DFT results

- ferroelectric LiNbO3 (space group R3c): MACE-MPA-0 (machine-learned potential) energy relative to the R-3c structure -33.90 meV/atom